DFT results

Calculations on NbTaSnO6 in No. 8 with r2SCAN meta-GGA yield an intralayer electron effective mass of 0.95 m₀, an electron density-of-states effective mass of 1.7 m₀, a CB effective density of states at room temperature of 5.5e+19 cm^-3, an energy difference between the first and second conduction bands of 0.56 eV, an effective mass of a hole (m*_h) of 2.7 m₀ and an in-plane effective mass of holes of 3.6 m₀. Calculations on LuSeAt in Pmmn with r2SCAN+rVV10 yield an intralayer electron effective mass of 0.56 m₀, an electron density-of-states effective mass of 1.2 m₀, a CB effective density of states at room temperature of 3.3e+19 cm^-3, an energy difference between the first and second conduction bands of 0.00 eV, an effective mass of a hole (m*_h) of 0.45 m₀ and an in-plane effective mass of holes of 0.36 m₀. With r2SCAN+rVV10, we obtain for InBrF in No. 12 an intralayer electron effective mass of 0.53 m₀, an electron density-of-states effective mass of 0.86 m₀, a CB effective density of states at room temperature of 2e+19 cm^-3, an energy difference between the first and second conduction bands of 1.67 eV, an effective mass of a hole (m*_h) of 1.3 m₀ and an in-plane effective mass of holes of 2.0 m₀. Calculations on NbS2Br2 in No. 2 with r2SCAN+rVV10 yield an intralayer electron effective mass of 1.0 m₀, an electron density-of-states effective mass of 2.9 m₀, a CB effective density of states at room temperature of 1.3e+20 cm^-3, an energy difference between the first and second conduction bands of 0.44 eV, an effective mass of a hole (m*_h) of 2.9 m₀ and an in-plane effective mass of holes of 4.9 m₀.